First-principles data

HfTiO4 in I41md, no spin | r2SCAN meta-GGA | volume 11 Å3/atom
rhombohedral FeSc3O6 in R-3 | r2SCAN+U | theoretical smallest valence-to-conduction band separation at the same k-point 2.80 eV
rhombohedral Li2MnNb2O5 in R3m | r2SCAN+U | site magnetic moment (max.) 3.79 μ_B | saturation magnetic polarisation Js 0.00 T | magnetic energy difference ΔE = E_other − EFM (lowest-energy other order) -291 meV per magnetic atom
hexagonal Cs5Rb19Te12 in P-62m | GGA-PBEsol | volume 48 Å3/atom
monoclinic CaPtOF2 in P21/c | r2SCAN meta-GGA | site magnetic moment (max.) 0.26 μ_B | saturation magnetic polarisation Js 0.00 T | magnetic energy difference ΔE = E_other − EFM (lowest-energy other order) -9 meV per magnetic atom
SbCl4F in I4/m | G0W0 with spin-orbit coupling | theoretical Eg 4.0 eV
Ga2GeSi2Te3 in R3m | rev-vdW-DF2 | theoretical density 4.83 g/cm^3 | energy above the convex hull of competing phases 50 meV/atom
monoclinic Pb3(PO4)2 in C2/c | r2SCANh | theoretical smallest valence-to-conduction band separation at the same k-point 5.01 eV | theoretical density 7.26 g/cm^3 | energy above the convex hull of competing phases -15 meV/atom [experiment: density 7.45 g/cm³]
perovskite calcium metaplumbate | G0W0 with the Wannier-Mott model (from r2SCAN) (remark: with the binding by the Wannier-Mott model) | theoretical Eg^opt (G0W0+BSE) 1.78 eV
Ag4Cu5O10 in P-1 | SCAN | ΔHf -0.5 eV atom⁻¹
monoclinic La3Y2Si5 in C2/c | r2SCAN meta-GGA | theoretical density 5.01 g/cm^3 | energy above the convex hull of competing phases 14 meV/atom | E_coh 5.17 eV atom⁻¹ | DOS at EF 0.65 per eV per atom
rhombohedral calcium titanate in R-3 | B3LYP | magnetic moment 0.0 Bohr magnetons per atom
tetragonal Bi2TcO5 in P4/ncc | r2SCAN+rVV10 | volume 14 Å3/atom
tetragonal Ni3B2 in P4/mbm | r2SCAN meta-GGA | modulus of rigidity (G) 96.5 GPa | modulus of elasticity 260 GPa
monoclinic K2SnTe3 in C2/m, (100) face | r2SCAN meta-GGA (remark: perhaps lowered by a distortion) | surface energy γ 0.1 J m-2
monoclinic SrSnO in P21/m | r2SCAN meta-GGA | ΔHf -1.9 eV atom⁻¹
monoclinic Bi2CoSnO6 in P21/c | r2SCAN+U+rVV10 | volume 13 Å3/atom
AuRuF7 in C2/m | r2SCAN+rVV10 | volume 16 Å3/atom
ZrOSe in P4/nmm | vdW-DF-cx | magnetic moment 0.0 Bohr magnetons per atom
defect chalcopyrite cadmium gallium telluride in I-4 | r2SCAN meta-GGA | ΔHf -0.5 eV atom⁻¹
trigonal CuMg4Mo6N12 in P312 | GGA-PBEsol | theoretical Eg 0.0 eV
monoclinic FeCuC in Pm | r2SCAN meta-GGA | theoretical density 6.61 g/cm^3 | energy above the convex hull of competing phases 90 meV/atom | E_coh 5.30 eV atom⁻¹ | DOS at EF 0.35 per eV per atom
Si4O8(O2) in P1 | r2SCAN+rVV10 | volume 14 Å3/atom
LaRhGa4Ge2 in P4/mmm | r2SCAN+DMFT at 600 K with a fixed double counting, paramagnetic | Eg (DMFT, paramagnetic) 0.0 eV | DFT+DMFT mass enhancement factor 1.01 | γ per formula unit (DMFT) 4.3 mJ/(mol K²) | largest single-axis instantaneous local moment from dynamical mean-field theory 1.16 μ_B | largest long-time local moment (z component, paramagnetic DMFT) 0.02 μ_B